At the B3LYP-D4/C-PCM with 12 explicit outer waters level, the monoanion [Zr(OH)5(H2O)]⁻ in water solution (octahedral structure, 2S + 1 = 1) shows a mean bond length from Zr to hydroxide of 2.089 Å, a mean bond length from Zr to water of 2.346 Å, a mean number of hydrogen bonds donated to the outer waters of 6.5 and a mean number of hydrogen bonds accepted from the outer waters of 8.